First-principles data

When SnGeSe2 (P2_1/m) is calculated with r²SCAN+rVV10, the absorptance averaged over the solar spectrum in the opaque limit is 40 %, the T_vis of a 10 nm film is 9 %, the hyperbolic bandwidth is 0.00 eV and the interband ε2 averaged over 800–2500 nm is 18. When TiCoAs (Pnma) is calculated with r2SCAN, the absorptance averaged over the solar spectrum in the opaque limit is 44 %, the T_vis of a 10 nm film is 20 %, the hyperbolic bandwidth is 0.00 eV and the interband ε2 averaged over 800–2500 nm is 38.